Calculated properties

r2SCAN meta-GGA gives tetragonal PdFeZr2Sb2 [I-42d] an elastic constant (C11) of 231 GPa, an elastic constant (C12) of 93.8 GPa, an elastic constant (C13) of 87.7 GPa, an elastic constant (C33) of 242 GPa, an elastic constant (C44) of 67.0 GPa and an elastic constant (C66) of 62.1 GPa.

r2SCAN+rVV10 predicts that monoclinic Eu2GeSe4 [P21] has an elastic constant (C44) of 20.6 GPa, an elastic constant (C55) of 25.6 GPa, an elastic constant (C66) of 17.4 GPa, an elastic constant (C15) of -8.7 GPa, an elastic constant (C25) of 1.6 GPa and an elastic constant (C35) of 5.9 GPa.

r2SCAN meta-GGA gives orthorhombic Ir2RhV [Ama2] an elastic constant (C44) of 198 GPa, an elastic constant (C55) of 143 GPa and an elastic constant (C66) of 150 GPa.

r2SCAN+rVV10 predicts that triclinic BAsO3 [P-1] has an elastic constant (C24) of 1.3 GPa, an elastic constant (C25) of -0.9 GPa, an elastic constant (C26) of -4.9 GPa, an elastic constant (C34) of -0.8 GPa, an elastic constant (C35) of -1.7 GPa and an elastic constant (C36) of 3.3 GPa.

r2SCAN meta-GGA gives orthorhombic CrAg2O4 an elastic constant (C11) of 82.1 GPa, an elastic constant (C12) of 55.0 GPa, an elastic constant (C13) of 55.5 GPa, an elastic constant (C22) of 115 GPa, an elastic constant (C23) of 53.7 GPa and an elastic constant (C33) of 75.2 GPa.

r2SCAN+rVV10 gives Cs2Gd6N2Te7 [C2/m] an elastic constant (C11) of 46.5 GPa, an elastic constant (C12) of 17.8 GPa, an elastic constant (C13) of 30.4 GPa, an elastic constant (C22) of 75.6 GPa, an elastic constant (C23) of 24.6 GPa and an elastic constant (C33) of 57.1 GPa.

r2SCAN meta-GGA predicts that monoclinic V4SnO12 [C2] has an elastic constant (C11) of 85.4 GPa, an elastic constant (C12) of 40.8 GPa, an elastic constant (C13) of 21.8 GPa, an elastic constant (C22) of 60.2 GPa, an elastic constant (C23) of 23.0 GPa and an elastic constant (C33) of 92.6 GPa.

r2SCAN meta-GGA gives Ca2Mg3Ir2 [C2/m] an elastic constant (C11) of 90.9 GPa, an elastic constant (C12) of 38.5 GPa, an elastic constant (C13) of 40.0 GPa, an elastic constant (C22) of 106 GPa, an elastic constant (C23) of 60.7 GPa and an elastic constant (C33) of 101 GPa.

r2SCAN meta-GGA gives CuRuF7 [Imma] an elastic constant (C11) of 93.7 GPa, an elastic constant (C12) of 24.0 GPa, an elastic constant (C13) of 10.5 GPa, an elastic constant (C22) of 59.2 GPa, an elastic constant (C23) of 13.9 GPa and an elastic constant (C33) of 10.2 GPa.

r2SCAN meta-GGA predicts that orthorhombic Pd5Mg2As [Pbam] has an elastic constant (C44) of 46.2 GPa, an elastic constant (C55) of 47.3 GPa and an elastic constant (C66) of 25.5 GPa.

r2SCAN meta-GGA gives orthorhombic In5AuRh6 [Cmmm] an elastic constant (C11) of 286 GPa, an elastic constant (C12) of 97.4 GPa, an elastic constant (C13) of 146 GPa, an elastic constant (C22) of 286 GPa, an elastic constant (C23) of 143 GPa and an elastic constant (C33) of 236 GPa.

r2SCAN meta-GGA predicts that orthorhombic Sn2PdRh [Pmc21] has an elastic constant (C11) of 139 GPa, an elastic constant (C12) of 92.6 GPa, an elastic constant (C13) of 132 GPa, an elastic constant (C22) of 119 GPa, an elastic constant (C23) of 106 GPa and an elastic constant (C33) of 192 GPa.

r2SCAN+rVV10 gives monoclinic BiAgCaTe3 [P21/m] an elastic constant (C46) of -0.1 GPa.

r2SCAN+U+rVV10 predicts that triclinic C14H28CoN2O12 [P-1] has an elastic constant (C24) of 2.1 GPa, an elastic constant (C25) of -1.5 GPa, an elastic constant (C26) of 3.8 GPa, an elastic constant (C34) of -4.2 GPa, an elastic constant (C35) of 5.3 GPa and an elastic constant (C36) of 1.0 GPa.

r2SCAN meta-GGA predicts that monoclinic Pd3NiTi2ZrAs4 [Pm] has an elastic constant (C44) of 62.1 GPa, an elastic constant (C55) of 47.0 GPa, an elastic constant (C66) of 65.7 GPa, an elastic constant (C15) of 0.6 GPa, an elastic constant (C25) of 0.8 GPa and an elastic constant (C35) of 2.5 GPa.

r2SCAN meta-GGA gives tetragonal Zn3TiSc2 [P4/mmm] an elastic constant (C11) of 124 GPa, an elastic constant (C12) of 76.7 GPa, an elastic constant (C13) of 71.5 GPa, an elastic constant (C33) of 133 GPa, an elastic constant (C44) of 82.2 GPa and an elastic constant (C66) of 88.2 GPa.